BaSiP2 [C2/c, monoclinic] was studied in r2SCAN+rVV10, where its calculated dE_g^dir/d ln V equals 0.36 eV and its hydrostatic bulk modulus equals 60.0 GPa. BaGeSb [P-6m2, hexagonal] was studied in r2SCAN+rVV10, where its mean interband ε″ (800–2500 nm) equals 12. Within r2SCAN, Sr3In2Sn [Cmmm, orthorhombic] is found to have a product of resistivity and electron mean free path along the least favourable axis of 58.8 ×10⁻¹⁶ Ω m². Within r2SCAN, chalcocyanite (copper sulphate) is found to have a number of electrons in occupied 3d states per Cu atom of 9.2, an occupied Cu 3d band center relative to the valence band maximum of -2.01 eV, a number of electrons in occupied 3p states per S atom of 1.2, an occupied S 3p band center relative to the valence band maximum of -7.10 eV, a number of electrons in occupied 2p states per O atom of 4.9 and an occupied O 2p band center relative to the valence band maximum of -3.95 eV. Within r2SCAN+rVV10, Hg2Tl2Se [R-3m, rhombohedral] is found to have an E_f of -0.22 eV/atom. CrSnO4 [P2_1/c, monoclinic] was studied in r2SCAN+U, where its B_0 equals 222 GPa. Ba2Mg4AgGe3 [P-4m2, tetragonal] was studied in r2SCAN, where its V_zz(Ba) equals -4.07 ×10²¹ V/m², its asymmetry parameter of the electric field gradient at Ba equals 0.87, its size of the Ba NMR quadrupolar coupling C_Q equals 23.3 MHz, its highest Ba NQR frequency equals 13.0 MHz, its V_zz(Ag) equals 12.7 ×10²¹ V/m² and its asymmetry parameter of the electric field gradient at Ag equals 0.00. Within r2SCAN, Ba3Fe2ScO9 [P-3m1] is found to have an average on-site plus induced spin moment μ_s per Fe of 3.49 μB. C18H36B20Cu2 [P-1] was studied in r2SCAN+rVV10, where its valence-band separation E_v1 − E_v2 equals 0.06 eV. Within r2SCAN+U shifted to the HSE06 gap, V2O2F3 [P-1, triclinic] is found to have a refractive index extrapolated to infinite wavelength of 2.19, an electronic contribution to the dielectric constant of 4.78, a refractive index at 589 nm of 2.67, a birefringence Δn at long wavelengths of 0.277, a Δn(589 nm) of 0.734 and a lowest photon energy with direct absorption coefficient α_dir ≥ 1 μm⁻¹ of 2.17 eV. LaMnFeGe2 [I-4m2, tetragonal] was studied in r2SCAN, where its number of electrons in occupied 5d states per La atom equals 2.3, its band center ε_5d − E_F of occupied La states equals -2.60 eV, its number of electrons in occupied 4f states per La atom equals 0.2, its band center ε_4f − E_F of occupied La states equals -1.82 eV, its number of electrons in occupied 3d states per Mn atom equals 5.6 and its band center ε_3d − E_F of occupied Mn states equals -2.93 eV. C10H12O3 [P-1, triclinic] was studied in r2SCAN+rVV10, where its average C Bader charge equals 0.25 e, its average H Bader charge equals 0.10 e and its average O Bader charge equals -1.22 e. Zn2Cr2O7 [C2/c, monoclinic] was studied in r2SCAN+U, where its spin polarization of the current equals 100 %. CaLaPuN3 [P2_1/m, monoclinic] was studied in r2SCAN, where its V_zz(Ca) equals -0.73 ×10²¹ V/m², its asymmetry parameter of the electric field gradient at Ca equals 0.11, its size of the Ca NMR quadrupolar coupling C_Q equals 0.717 MHz, its highest Ca NQR frequency equals 0.153 MHz, its V_zz(La) equals -7.98 ×10²¹ V/m² and its asymmetry parameter of the electric field gradient at La equals 0.27. Within r2SCAN+U shifted to the HSE06 gap, Li2GaVO4 [P-1, triclinic] is found to have an index of refraction at 589 nm approximately perpendicular to the bc-plane of 1.86, a refractive index at 589 nm for light polarized at 26° to b of 1.98 and a n (λ = 589 nm, E at 15° to c) of 2.11. Within r2SCAN, NiPt8Ga2 [C2/m, monoclinic] is found to have an ω_p of 3.62 eV, an RMS Fermi velocity of 3.17 ×10⁵ m/s, an interconnect figure of merit ρλ of 14.1 ×10⁻¹⁶ Ω m², a minimum plasma frequency of 3.19 eV, a maximum plasma frequency of 3.95 eV and a best-axis ρλ of 12.3 ×10⁻¹⁶ Ω m². Within r2SCAN+rVV10, RbLiLa2S4 [Cmcm, orthorhombic] is found to have an atomic volume of 27.0 Å3/atom. VCr2 [I4/mmm] was studied in r2SCAN, where its ω_p equals 5.15 eV, its RMS Fermi velocity equals 4.49 ×10⁵ m/s, its interconnect figure of merit ρλ equals 8.87 ×10⁻¹⁶ Ω m², its minimum plasma frequency equals 4.38 eV, its maximum plasma frequency equals 5.49 eV and its best-axis ρλ equals 7.58 ×10⁻¹⁶ Ω m². Within r2SCAN, Y6C2Te3S [C2/m] is found to have a width of the energy range where the principal components of Re ε differ in sign of 0.44 eV and a mean interband ε″ (800–2500 nm) of 1.0. Within r2SCAN+rVV10, Bi(HSeO3)(SeO3) [Cc, monoclinic] is found to have a m_e*[010] of 1.2 m_e, an electron mass in a direction 9° away from the perpendicular to the b–c plane of 1.4 m_e and an electron effective mass in a direction tilted 9 degrees from the c axis of 3.2 m_e. Within r2SCAN, Sr2CaSn6 [C2/m] is found to have an average Sr Bader charge of 1.37 e, an average Ca Bader charge of 1.33 e and an average Sn Bader charge of -0.68 e. La4Bi2SbP [P2/m, monoclinic] was studied in r2SCAN+rVV10, where its solar absorptance α_s (opaque) equals 62 %, its luminous transmittance of a 10 nm thick film equals 42 %, its width of the energy range where the principal components of Re ε differ in sign equals 0.00 eV and its mean interband ε″ (800–2500 nm) equals 12. Within r2SCAN+rVV10, C18H34Ge4S2 [P-1] is found to have an E_f of -0.07 eV/atom. Within r2SCAN, V6WAl [Amm2, orthorhombic] is found to have a V 3d partial density of states at the Fermi level per eV per V atom of 1.26, a W 5d partial density of states at the Fermi level per eV per W atom of 0.52 and an Al 3p partial density of states at the Fermi level per eV per Al atom of 0.33.